Crystal & Space group & Method & Remark & Formation energy from the elements [eV/atom] \\
\hline
AlMnBi$_2$O$_6$ & No. 123 & WC & doubtful: it includes the strain energy of another functional's geometry & -1.66 \\
TiGe$_3$ & No. 63 & GAM & - & -0.16 \\